ordered Hf0.5Zr0.5O2 [P2/c, No. 13] | r2SCAN meta-GGA | lowest optical phonon frequency at Γ (imaginary shown as negative) 112.8 cm-1 | mean phonon thermal conductivity κph at a temperature of 300 K 12.12 W m-1 K-1 | average lattice thermal conductivity of the isotopically pure crystal at 300 K 12.18 W m-1 K-1
Co2IrSi3 [P4/mmm, No. 123] | PET-OMAD-S (machine-learned potential) | lowest optical phonon frequency at Γ (imaginary shown as negative) 51.48 cm-1